{"compound": "BeZnSnPbAs4", "space_group": "#82", "method": "DFT-HSE06", "calculated band gap [eV]": 0.43}
{"compound": "Mo8FeW", "space_group": "#2", "method": "DFT-r2SCAN", "remark": "not the ground state", "calculated band gap [eV]": 0.00}
{"compound": "Nb4Cr", "space_group": "#166", "method": "DFT-PBEsol", "calculated band gap [eV]": 0.00}
{"compound": "Co3Al", "space_group": "Fm-3m", "method": "AM05", "calculated band gap [eV]": 0.00}